{"compound": "4H-SiC", "space_group": "P63mc", "system": "B on C's site next to a vacancy of C, 4H polytype, charge 0, spin 1/2, on the quasi-cubic site of C and the quasi-cubic site of C, about C1 symmetry, nucleus: Si with 3 C at 1.86 to 1.92 Å, 3.01 Å from the atom with the most spin", "method": "PBEsol on HSE06 geometries", "remark": "rough, as it's sensitive to the k-mesh; the isotropic part lacks core polarization", "A_iso(²⁹Si) [MHz]": -49.1, "anisotropic HF interaction constant b for ²⁹Si (defined by A∥ = a + 2b) [MHz]": -8.67}